First-principles data

Calculations on an adlayer of atomic H on Al/Cu-terminated η2-CuAl(001) (axes b < c < a) (1.23 nm² cell) with optB88-vdW//rev-vdW-DF2 (remark: not checked against measurements; lies above a mixture of thinner and denser layers in rev-vdW-DF2) yield an average formation energy per adsorbate at a coverage of 10.6 nm⁻², relative to gas-phase H2 of -0.01 eV.
Calculations on Al(CH3) adsorbed on the θ-phase CuAl2 (101) surface, Al/Cu-terminated (1.41 nm² cell) with optB88-vdW//rev-vdW-DF2 (remark: not checked against measurements; lies above a mixture of thinner and denser layers in rev-vdW-DF2) yield an average formation energy per adsorbate at a coverage of 2.8 nm⁻², relative to bulk Al and gas-phase CH4 and H2 of 0.10 eV.
With rev-vdW-DF2, we obtain for an adlayer of Cp on Al-terminated D023-ZrAl3(110) (1.47 nm² cell) (remark: not checked against measurements) an average formation energy per adsorbate at a coverage of 0.7 nm⁻², relative to gas-phase CH4 and H2 of 4.88 eV, an average formation energy per adsorbate at a coverage of 1.4 nm⁻², relative to gas-phase CH4 and H2 of 4.89 eV, an average formation energy per adsorbate at a coverage of 2.0 nm⁻², relative to gas-phase CH4 and H2 of 4.90 eV, an average formation energy per adsorbate at a coverage of 2.7 nm⁻², relative to gas-phase CH4 and H2 of 5.00 eV, an average formation energy per adsorbate at a coverage of 3.4 nm⁻², relative to gas-phase CH4 and H2 of 5.19 eV and an average formation energy per adsorbate at a coverage of 4.1 nm⁻², relative to gas-phase CH4 and H2 of 5.30 eV.
Calculations on an adlayer of acac on Al/Ru-terminated RuAl(110) (1.77 nm² cell, acac: acetylacetonate) with optB88-vdW//rev-vdW-DF2 (remark: not checked against measurements; a forced packing, past saturation) yield an average formation energy per adsorbate at a coverage of 3.9 nm⁻², relative to gas-phase CH4, H2O and H2 of 4.33 eV.